formula, system, functional, remark, result
the gas-phase oxidative addition Rh(hfac)(CO)2 + SiH2Cl2 → Rh(SiH2Cl)(hfac)Cl(CO)2, hfac: hexafluoroacetylacetonate, PW6B95-D3(BJ)//ωB97X-D3(BJ), the same calculation in ωB97M-V missed its lab check on activation energies, enthalpy barrier at 298 K with respect to the free reactants on the singlet potential energy surface 89.9 kJ mol⁻¹
protolytic elimination of HF from Mo(OH)F5 + H2O to form Mo(OH)2F4 in the gas phase, -, ωB97M-V//ωB97X-D3(BJ), this method missed its lab check on activation energies, enthalpy barrier at 298 K with respect to the free reactants on the singlet potential energy surface 46.8 kJ mol⁻¹
protolytic elimination of CH3OH from Nb(CH3O)5 + HCl to form Nb(CH3O)4Cl in the gas phase, -, PW6B95-D3(BJ)//ωB97X-D3(BJ), the same calculation in ωB97M-V missed its lab check on activation energies, enthalpy barrier at 298 K with respect to the free reactants on the singlet potential energy surface -23.3 kJ mol⁻¹
gas-phase protolysis of cyclopentadienylindium(I) with N2H4 to In(NH2NH) + CpH, -, PW6B95-D3(BJ)//ωB97X-D3(BJ), the same calculation in ωB97M-V missed its lab check on activation energies; the saddle lies below the separated products, enthalpy barrier at 298 K with respect to the free reactants on the singlet potential energy surface 111.6 kJ mol⁻¹
the gas-phase oxidative addition CoCl2 + SiH2Cl2 → Co(SiH2Cl)Cl3, -, ωB97M-V//ωB97X-D3(BJ), this method missed its lab check on activation energies, "activation enthalpy at 298 K (from separated reactants, sextet path) 402.0 kJ/mol"
protolytic elimination of HBr from BBr(OH)2 + H2O to form B(OH)3 in the gas phase, -, ωB97M-V//ωB97X-D3(BJ), this method missed its lab check on activation energies, enthalpy barrier at 298 K with respect to the free reactants on the singlet potential energy surface 28.5 kJ mol⁻¹
gas-phase oxidative addition Ru(CH3)Cp(CO) + CH3OH → RuH(CH3O)(CH3)Cp(CO), -, ωB97M-V//ωB97X-D3(BJ), this method missed its lab check on activation energies, enthalpy barrier at 298 K with respect to the free reactants on the singlet potential energy surface 36.5 kJ mol⁻¹
the gas-phase protolysis Nb((CH3)3CN)(N(CH3)2)3 + CH3OH → Nb((CH3)3CN)(N(CH3)2)2(CH3O) + HN(CH3)2, -, r2SCAN-D4//ωB97X-D3(BJ), the same calculation in ωB97M-V missed its lab check on activation energies, enthalpy barrier at 298 K with respect to the free reactants on the singlet potential energy surface -33.7 kJ mol⁻¹